First-principles data

Calculations on Hf on Al's site next to S on N's site in wurtzite AlN (space group P63mc) (charge 0, spin 1, about C3v symmetry, nucleus: N with 3 Al at 1.84 to 1.86 Å and 1 Hf at 2.10 Å, 2.1 Å from the atom with the most spin, mean of 3 alike) with PBEsol on HSE06 geometries yield an a_iso(¹⁴N) of -1.21 MHz, a ¹⁴N anisotropic hyperfine constant b (A∥ = a + 2b) of 1.09 MHz, a ¹⁴N quadrupole coupling constant e²qQ/h of -0.88 MHz and a Voronoi spin population of the atom of 0.068 electrons.